{"formula": "a-SiO2 (4.1 OH/nm²)", "case": "reaction O-H* + RuCp2 → O-Ru(C5H5)* + CpH (RuCp2 = bis(cyclopentadienyl)ruthenium), 1.45 nm² cell, gas at 10 Pa", "xc": "transition-state theory on rev-vdW-DF2//r²SCAN+rVV10", "remark": "this method missed its lab check on sticking probabilities; includes a surface proton's move; one patch of a glass that a learned potential made; the adsorbed and transition states count from slightly different forms of the surface; the reference surface relaxed to a lower form; the slab has a lower form", "log10 of the net rate per site in s⁻¹ at 150 °C, for this reaction in the absence of competing ones": -13.9, "log10 of the net rate per site in s⁻¹ at 250 °C, for this reaction in the absence of competing ones": -10.4, "log10 of the net rate per site in s⁻¹ at 350 °C, for this reaction in the absence of competing ones": -8.0, "log10 of the net rate per site in s⁻¹ at 450 °C, for this reaction in the absence of competing ones": -6.4}